Computed values

PET-OMAD-S (machine-learned potential) run on Ta5C6 (P63/mcm) finished: c44 = 149.6 GPa